Simulation summary

| compound | space group | method | Hill shear modulus [GPa] | Hill-averaged Young's modulus [GPa] | c$_{11}$ [GPa] | c$_{12}$ [GPa] | c$_{13}$ [GPa] | c$_{33}$ [GPa] |
|---|---|---|---|---|---|---|---|---|
| Be$_2$Cd$_2$HgS$_5$ | No. 160 | PET-OMat-S+D3(BJ) (machine-learned potential) | 21.35 | 57.75 | 85.63 | 44.06 | 48.41 | 159.5 |